formula; space group; system; method; no. of unpaired electrons for defect charge +1; no. of unpaired electrons for defect charge 0
orthorhombic C6H4Ag2N8; Pna2_1; P replacing N (PN), site 4a at 0.15 0.28 0.47; r2SCAN+rVV10 with HSE06 band edges; 1; 0.00